{"compound": "SnS (tin sulfide)", "space_group": "No. 31", "method": "rev-vdW-DF2", "mass per unit volume [g/cm3]": 5.100, "mean nearest-neighbor separation [Å]": 2.894, "cell parameter a [Å]": 4.102, "unit-cell edge length b [Å]": 5.831, "length of lattice vector c [Å]": 4.105, "average distance from the S site to its 3 nearest neighbors [Å]": 2.898, "measured": "SnS (herzenbergite, Pnma): density = 5.22 g/cm³"}
{"compound": "NbNiSi", "space_group": "P4/nmm", "method": "DFT (r2SCAN)", "mass per unit volume [g/cm3]": 7.386, "mean nearest-neighbor separation [Å]": 2.413, "cell parameter a [Å]": 3.551, "length of lattice vector c [Å]": 6.407, "minimum nearest-neighbour distance for Ni [Å]": 2.297}
{"compound": "W2TiS6 (tungsten titanium sulfide)", "space_group": "No. 187", "method": "r²SCAN+D3(BJ)", "mass per unit volume [g/cm3]": 5.953, "mean nearest-neighbor separation [Å]": 2.409, "cell parameter a [Å]": 3.213, "length of lattice vector c [Å]": 18.97, "average distance from the Ti site to its 6 nearest neighbors [Å]": 2.399}
{"compound": "La2MoO2 (lanthanum molybdenum oxide)", "space_group": "No. 139", "method": "DFT (r2SCAN)", "mass per unit volume [g/cm3]": 6.045, "mean nearest-neighbor separation [Å]": 2.597, "cell parameter a [Å]": 3.860, "length of lattice vector c [Å]": 14.96, "average distance from the Mo site to its 20 nearest neighbors [Å]": 3.917}
{"compound": "InAl2Ga2N3As2", "space_group": "No. 8", "method": "DFT (r2SCAN)", "mass per unit volume [g/cm3]": 5.236, "mean nearest-neighbor separation [Å]": 2.035, "cell parameter a [Å]": 18.65, "unit-cell edge length b [Å]": 3.534, "length of lattice vector c [Å]": 4.986, "interaxial angle β in the conventional cell [degrees]": 105.2}
{"compound": "Al4SbSe3", "space_group": "No. 139", "method": "DFT (r2SCAN)", "mass per unit volume [g/cm3]": 4.628, "mean nearest-neighbor separation [Å]": 2.737, "cell parameter a [Å]": 5.512, "length of lattice vector c [Å]": 11.02, "average distance from the Al site to its 6 nearest neighbors [Å]": 2.756}
{"compound": "intermetallic Fe5CoNi", "space_group": "No. 160", "system": "ε_biax = +3% in the (10-10) plane", "method": "DFT (PBEsol)", "remark": "doubtful: the cells may differ in a second way, such as a distortion that only some of them made, so their differences needn't come from the stated change", "mass per unit volume [g/cm3]": 8.881, "mean nearest-neighbor separation [Å]": 2.418, "shortest Co nearest-neighbour distance [Å]": 2.418, "maximum first-shell bond length around cobalt [Å]": 2.515, "strain perpendicular to the (10-10) plane [%]": -1.401}
{"compound": "FePtCuNi2", "space_group": "Cm", "system": "R3m order with 40% unlike pairs", "method": "DFT (PBEsol)", "mass per unit volume [g/cm3]": 11.98, "mean nearest-neighbor separation [Å]": 2.485}
{"compound": "Sr4IrAg3", "space_group": "R-3m", "method": "DFT (r2SCAN)", "mass per unit volume [g/cm3]": 6.535, "mean nearest-neighbor separation [Å]": 3.184, "cell parameter a [Å]": 5.386, "length of lattice vector c [Å]": 26.28, "average distance from the Ir site to its 8 nearest neighbors [Å]": 3.203}
{"compound": "HfNb3Si2C6", "space_group": "No. 156", "method": "DFT (r2SCAN)", "mass per unit volume [g/cm3]": 6.142, "mean nearest-neighbor separation [Å]": 1.990, "cell parameter a [Å]": 3.306, "length of lattice vector c [Å]": 16.72, "average distance from the Nb site to its 4 nearest neighbors [Å]": 2.077}
{"compound": "intermetallic YAg4In", "space_group": "No. 65", "method": "DFT (r2SCAN)", "mass per unit volume [g/cm3]": 8.415, "mean nearest-neighbor separation [Å]": 2.856, "cell parameter a [Å]": 5.516, "unit-cell edge length b [Å]": 9.655, "length of lattice vector c [Å]": 4.708, "mean first-shell distance at the Ag site [Å]": 2.916}
{"compound": "PbZnS2 (lead zinc sulfide)", "space_group": "No. 123", "method": "DFT (r2SCAN)", "mass per unit volume [g/cm3]": 6.405, "mean nearest-neighbor separation [Å]": 2.781, "cell parameter a [Å]": 3.962, "length of lattice vector c [Å]": 5.562, "average distance from the S site to its 6 nearest neighbors [Å]": 2.794}
{"compound": "NaAgBaMnV2O8", "space_group": "No. 156", "method": "DFT (r2SCAN)", "mass per unit volume [g/cm3]": 4.725, "mean nearest-neighbor separation [Å]": 1.899, "cell parameter a [Å]": 5.652, "length of lattice vector c [Å]": 7.025, "average distance from the Mn site to its 6 nearest neighbors [Å]": 2.099}
{"compound": "Mo4ZrS10 (molybdenum zirconium sulfide)", "space_group": "No. 164", "method": "rev-vdW-DF2", "mass per unit volume [g/cm3]": 4.842, "mean nearest-neighbor separation [Å]": 2.453, "cell parameter a [Å]": 3.303, "length of lattice vector c [Å]": 28.87, "average distance from the Mo site to its 6 nearest neighbors [Å]": 2.439}
{"compound": "CrC (chromium carbide)", "space_group": "No. 63", "method": "DFT (PBEsol)", "mass per unit volume [g/cm3]": 6.748, "mean nearest-neighbor separation [Å]": 1.975, "cell parameter a [Å]": 2.609, "unit-cell edge length b [Å]": 7.060, "length of lattice vector c [Å]": 3.420, "average distance from the C site to its 2 nearest neighbors [Å]": 2.002}
{"compound": "Re2Sn3Te10 (rhenium tin telluride)", "space_group": "No. 164", "method": "r²SCAN+rVV10", "mass per unit volume [g/cm3]": 7.608, "mean nearest-neighbor separation [Å]": 2.845, "cell parameter a [Å]": 4.025, "length of lattice vector c [Å]": 31.18, "average distance from the Re site to its 6 nearest neighbors [Å]": 2.719}
{"compound": "Hg3Zn4Te7", "space_group": "R3m", "system": "R3m order with 29% unlike pairs", "method": "DFT (r2SCAN)", "mass per unit volume [g/cm3]": 6.620, "mean nearest-neighbor separation [Å]": 2.698, "cell parameter a [Å]": 4.457, "length of lattice vector c [Å]": 76.82}
{"compound": "Eu2YAl6Ge6 (europium yttrium aluminum germanide)", "space_group": "No. 162", "method": "DFT (PBEsol)", "mass per unit volume [g/cm3]": 5.239, "mean nearest-neighbor separation [Å]": 2.621, "cell parameter a [Å]": 7.299, "length of lattice vector c [Å]": 6.805, "average distance from the Y site to its 6 nearest neighbors [Å]": 2.986}
{"compound": "intermetallic MnNbRh2", "space_group": "No. 123", "method": "DFT (PBEsol)", "mass per unit volume [g/cm3]": 10.24, "mean nearest-neighbor separation [Å]": 2.657, "cell parameter a [Å]": 2.869, "length of lattice vector c [Å]": 20.91, "average distance from the Nb site to its 12 nearest neighbors [Å]": 2.804}
{"compound": "Ca3MgZn2N2As2", "space_group": "Pm", "method": "hybrid DFT (HSE06)", "mass per unit volume [g/cm3]": 4.049, "mean nearest-neighbor separation [Å]": 2.197, "cell parameter a [Å]": 6.670, "unit-cell edge length b [Å]": 3.765, "length of lattice vector c [Å]": 7.727, "interaxial angle β in the conventional cell [degrees]": 106.7}
{"compound": "AsO2", "space_group": "No. 15", "method": "DFT (PBEsol)", "mass per unit volume [g/cm3]": 5.633, "mean nearest-neighbor separation [Å]": 1.857, "cell parameter a [Å]": 11.34, "unit-cell edge length b [Å]": 4.510, "length of lattice vector c [Å]": 5.064, "interaxial angle β in the conventional cell [degrees]": 103.2}
{"compound": "intermetallic Ag2Zn5Al", "space_group": "No. 139", "system": "I4mm starting geometry", "method": "DFT (r2SCAN)", "mass per unit volume [g/cm3]": 7.822, "mean nearest-neighbor separation [Å]": 2.773, "cell parameter a [Å]": 5.546, "length of lattice vector c [Å]": 7.864, "minimum nearest-neighbour distance for Ag [Å]": 2.773}
{"compound": "Ag3VO4 (silver vanadium oxide)", "space_group": "No. 215", "method": "DFT (r2SCAN)", "mass per unit volume [g/cm3]": 5.984, "mean nearest-neighbor separation [Å]": 1.950, "cell parameter a [Å]": 4.956, "average distance from the V site to its 4 nearest neighbors [Å]": 1.728}
{"compound": "CrMo2O8 (chromium molybdenum oxide)", "space_group": "No. 164", "method": "r²SCAN+rVV10", "mass per unit volume [g/cm3]": 3.974, "mean nearest-neighbor separation [Å]": 1.767, "cell parameter a [Å]": 5.570, "length of lattice vector c [Å]": 5.783, "average distance from the Cr site to its 6 nearest neighbors [Å]": 1.877}
{"compound": "Tl2PbZn2S4 (thallium lead zinc sulfide)", "space_group": "No. 12", "method": "hybrid DFT (HSE06)", "mass per unit volume [g/cm3]": 6.297, "mean nearest-neighbor separation [Å]": 2.587, "cell parameter a [Å]": 15.76, "unit-cell edge length b [Å]": 3.973, "length of lattice vector c [Å]": 7.793, "interaxial angle β in the conventional cell [degrees]": 109.0}
{"compound": "intermetallic Sc2OsAg", "space_group": "No. 123", "method": "DFT (PBEsol)", "mass per unit volume [g/cm3]": 9.047, "mean nearest-neighbor separation [Å]": 2.798, "cell parameter a [Å]": 3.203, "length of lattice vector c [Å]": 6.942, "average distance from the Os site to its 8 nearest neighbors [Å]": 2.739}
{"compound": "In2Al4Sb3As3", "space_group": "No. 156", "method": "DFT (r2SCAN)", "mass per unit volume [g/cm3]": 4.610, "mean nearest-neighbor separation [Å]": 2.591, "cell parameter a [Å]": 4.262, "length of lattice vector c [Å]": 21.25, "average distance from the In site to its 4 nearest neighbors [Å]": 2.710}
{"compound": "intermetallic Ni2Pd2In5Bi", "space_group": "No. 156", "method": "DFT (r2SCAN)", "mass per unit volume [g/cm3]": 9.413, "mean nearest-neighbor separation [Å]": 2.709, "cell parameter a [Å]": 4.521, "length of lattice vector c [Å]": 11.10, "average distance from the Pd site to its 11 nearest neighbors [Å]": 2.872}
{"compound": "Te", "space_group": "No. 19", "method": "rev-vdW-DF2", "mass per unit volume [g/cm3]": 6.300, "mean nearest-neighbor separation [Å]": 2.912, "cell parameter a [Å]": 6.712, "unit-cell edge length b [Å]": 6.771, "length of lattice vector c [Å]": 11.84, "minimum nearest-neighbour distance for Te [Å]": 2.803, "measured": "Te (trigonal, P3121): density = 6.2 g/cm³"}
{"compound": "intermetallic SrSn2", "space_group": "No. 12", "method": "DFT (PBEsol)", "mass per unit volume [g/cm3]": 5.625, "mean nearest-neighbor separation [Å]": 3.048, "cell parameter a [Å]": 7.862, "unit-cell edge length b [Å]": 4.592, "length of lattice vector c [Å]": 5.315, "interaxial angle β in the conventional cell [degrees]": 90.47}
{"compound": "intermetallic Li2Al", "space_group": "No. 63", "method": "DFT (PBEsol)", "mass per unit volume [g/cm3]": 1.381, "mean nearest-neighbor separation [Å]": 2.704, "cell parameter a [Å]": 2.704, "unit-cell edge length b [Å]": 15.51, "length of lattice vector c [Å]": 4.685, "average distance from the Li site to its 12 nearest neighbors [Å]": 2.859}
{"compound": "Ge3SSe3Te2", "space_group": "No. 156", "method": "r²SCAN+D3(BJ)", "mass per unit volume [g/cm3]": 5.697, "mean nearest-neighbor separation [Å]": 2.591, "cell parameter a [Å]": 3.619, "length of lattice vector c [Å]": 19.07, "average distance from the Ge site to its 6 nearest neighbors [Å]": 2.622}